Calculated properties

gaseous Mo(PMe3)⁻, sextet, anion of: (trimethylphosphine)molybdenum / ωB97X-D3(BJ) / r(Mo-P) 2.543 Å